Computed values

Calculations on Fe17O24 (Cm) with r²SCAN+U yield an E_form of -1.6 eV per atom.